## Cu2CdSiS4 (Pmn21), Zr substituting for Cu, 25% Zr
r2SCAN results
total spin magnetic moment of the cell: 0.958 μB
largest on-site spin moment: 0.340 μB

## tetragonal Cu2HgSnTe4 (I-42m, #121), substitutional manganese on the tin site, 1 in every 4 substituted
r2SCAN+rVV10 results
remark: doubtful: the moment doesn't fit the electron count, so bands are partly filled on this k-mesh
total spin magnetic moment of the cell: 3.815 μB
largest on-site spin moment: 4.277 μB

## tetragonal Rb4TlF5 (I4, #79), neutral thallium vacancy defect, cell size N_atoms = 40
r2SCAN+rVV10 results
total spin magnetic moment of the cell: 1 μB
largest on-site spin moment: 0.278 μB

## monoclinic CaWO4 (C2/c, #15), substitutional tantalum on the tungsten site, 1 in every 4 substituted
r2SCAN results
total spin magnetic moment of the cell: 1 μB
largest on-site spin moment: 0.156 μB